Calculated properties

According to r2SCAN, an O atom (bonded to 1 In and 3 Zn; 3.13 Å from the defect) at an O vacancy (charge 0; the missing O was bonded to 2 In and 2 Zn; nearest metals In at 1.4 Å, Zn at 2.1 Å, In at 2.7 Å, Zn at 3.2 Å and Zn at 3.3 Å) in a-In-Zn-O (cation ratio In:Zn = 1:3) (remark: such values missed their lab check; a learned potential made the glass; includes a lasting rearrangement of the glass) has an oxygen-17 quadrupolar coupling C_Q of 2.43 MHz and an electric field gradient asymmetry parameter of 0.61.

According to HSE06 ΔSCF on r2SCAN geometries, the H(i)–V(O) center in alpha-quartz SiO2 (charge -1, atom: O with 2 Si at 1.59 to 1.77 Å, 2.4 Å from the defect) (remark: such values missed their lab check) has an O 1s core-level shift (CLS) referenced to the ideal bulk crystal of -2.50 eV.

At the r2SCAN+rVV10 level, a polar o-phase (Pca21) Hf0.5Zr0.5O2 (100) film with 6 layers of metal ions and vacuum on both sides (P ∥ c, alternating Hf/Zr planes, 1 NH3(ads)/26 Å² on each face) (remark: not checked against measurements; sensitive to the arrangement of H) shows a vacuum level on the side the polarization points toward minus that on the opposite side of -0.23 eV and a ΔIP vs. bare film (bulk VBM reference, mean of both surfaces) of -1.18 eV.

At the PBEsol on HSE06 geometries level, Al(Ti) in antiferrodistortive SrTiO3 (charge +1, spin 1, about C1 symmetry, nucleus: O with 2 Ti at 1.90 to 2.04 Å and 2 Sr at 2.67 to 2.72 Å, 2.72 Å from the atom with the most spin, mean of 2 alike) (remark: some of the distortion may be the host's own) shows an isotropic hyperfine interaction with the oxygen-17 nucleus of -2.21 MHz, a ¹⁷O dipolar hyperfine coupling T (A∥ = a_iso + 2T) of -5.23 MHz, a nuclear quadrupole coupling constant of ¹⁷O of -1.07 MHz and a Voronoi atomic spin population ρ of 0.068 electrons.

According to HSE06 on r2SCAN geometries, an In atom (with a share of the trapped electrons; neighbours O at 2.13, 2.15 and 2.16 Å; nearest metal Ga at 2.60 Å; 2.11 Å from the defect) at an O vacancy holding one H (charge -1; as H on metal; the missing O was bonded to 1 Ga and 3 Zn; nearest metals Zn at 2.0 Å, Ga at 2.0 Å, In at 2.1 Å, Zn at 2.8 Å and Ga at 2.9 Å) in a-InGaZnO4 (cooling rate 3 K/ps) (remark: such values missed their lab check, which had only other elements; a learned potential made the glass; metals trap two of the electrons, and in HSE06 such forms are almost never as stable as charge +1) has a quadrupole coupling constant C_Q of ¹¹⁵In of -360 MHz and an electric field gradient asymmetry parameter of 0.78.

At the r2SCAN level, monoclinic HfO2, space group P21/c, doped with iron (18.8% of cation sites) and containing 4.69% compensating oxygen vacancies (fully relaxed, single Hf26Fe6O61 SQS) (remark: an electronic state is unsure) shows a mean static dielectric constant at fixed strain of 18.2, a lowest eigenvalue of the clamped static dielectric tensor of 15.9, an intermediate principal static dielectric constant at constant strain of 19.3 and a largest principal static dielectric constant at fixed strain of 19.6.

According to PBE0-D3(BJ)//ωB97X-D3(BJ), the gas-phase dissociation 2-C4F8 → CF3CFCCF3 + F (parent molecule: (E)-octafluoro-2-butene) (remark: not checked against measurements) has a bond dissociation energy at 0 K of 4.96 eV.

At the detailed balance with unit sticking on optB88-vdW//rev-vdW-DF2 level, C2H4 adsorbed on C49 TiSi2(021) with Si termination (a < c < b setting) (remark: the same calculation in rev-vdW-DF2 missed its lab check on binding energies) shows a log10 of the desorption rate constant in s⁻¹ at 200 °C of 5.4, a log10 of the desorption rate constant in s⁻¹ at 300 °C of 7.4 and a log10 of the desorption rate constant in s⁻¹ at 400 °C of 8.7.